Computed values

| Formula | Symmetry | System | Functional | Remark | Work function [eV] |
|---|---|---|---|---|---|
| Ti-Mo-Ga compound TiMo2Ga2 | P4/mbm, no. 127 | (100) slab, slab thickness = 16.7 Å | r²SCAN | - | 4.29 |
| LaZnSi (lanthanum zinc silicide) | P63/mmc, no. 194 | (11-20) slab, slab thickness = 6.3 Å | r2SCAN+rVV10 | - | 3.73 |
| V5Se2S2 | C2/m, no. 12 | (001) slab, slab thickness = 12.9 Å | LDA | - | 3.97 |
| Zr2AlN (zirconium aluminum nitride) | R-3m, no. 166 | (11-20) slab, slab thickness = 8.0 Å | optB88-vdW | - | 2.93 |
| GdScSi (gadolinium scandium silicide) | I4/mmm, no. 139 | (100) slab, slab thickness = 4.2 Å | r²SCAN | - | 3.10 |
| Ti-Rh-Ag compound Ti4RhAg | P4/mmm, no. 123 | (110) slab, slab thickness = 6.4 Å | HISS | - | 4.02 |
| Pt7Ag2 | P-31m | (0001) surface, 20.7 Å film | rev-vdW-DF2 | - | 5.96 |
| HfTiCu3 | P4/nmm | (100) surface, 7.9 Å film | HSE | doubtful: the k-mesh, or the interpolation on it, may be too coarse | 3.68 |
| Mg-Zn-Al compound Mg3ZnAl | C2/m, no. 12 | (110) slab, slab thickness = 12.5 Å | r²SCAN | - | 3.72 |
| Au-Ag compound Au5Ag | Cmmm, no. 65 | (100) slab, slab thickness = 12.4 Å | SOGGA | - | 4.95 |
| Pt-Au compound Pt3Au2 | - | slab cut parallel to the (0001) plane, thickness ≈ 12 Å, indexed as {111} in the underlying cubic cell | PBEsol+SOC | - | 5.93 |
| BaNiSi (barium nickel silicide) | - | slab cut parallel to the (001) plane, roughly 8 angstroms thick, using the ordered phase's crystallographic axes, outermost silicon atoms replaced by lead | r²SCAN | - | 4.22 |
| Zr-Pt-Zn compound ZrPtZn2 | F-43m, no. 216 | (110) slab, slab thickness = 8.9 Å | r²SCAN | - | 4.10 |
| Sc6Cu5Zn | Cmmm | (010) surface, 6.8 Å film | HSE | - | 3.59 |
| Zr-In compound Zr5In3 | Fmmm, no. 69 | (110) slab, slab thickness = 7.6 Å | HSE | - | 4.17 |
| Hf2CSb | R-3m, no. 166 | (11-20) slab, slab thickness = 8.5 Å | HSE | - | 4.15 |
| Ti2Si (titanium silicide) | P63/mmc, no. 194 | (10-10) slab, slab thickness = 15.2 Å | r²SCAN | - | 4.14 |
| Pt-In compound Pt2In3 | P-3m1, no. 164 | (10-10) slab, slab thickness = 7.9 Å | GGA-PBEsol | - | 4.50 |
| Zr-Pd-Ag compound ZrPdAg | I4mm, no. 107 | (110) slab, slab thickness = 9.8 Å | r²SCAN | - | 4.21 |
| V2Ti2O7 (vanadium titanium oxide) | C2/m, no. 12 | (010) slab, slab thickness = 12.8 Å | GGA-PBEsol | - | 4.64 |
| TiTaB3 (titanium tantalum boride) | Cmcm, no. 63 | (001) slab, slab thickness = 10.7 Å | HSE03 | - | 4.39 |
| CeCu2Si2 | - | (100) film, about 8 Å thick, with La for the outermost Ce | HSE12s | - | 3.83 |
| Ba-Zn-In compound Ba4Zn2In | R-3m, no. 166 | (11-20) slab, slab thickness = 8.6 Å | GGA-PBEsol | - | 2.54 |
| Ti-Cu compound TiCu2 | Cmcm, no. 63 | (010) slab, slab thickness = 6.8 Å | SCAN+rVV10 | - | 4.56 |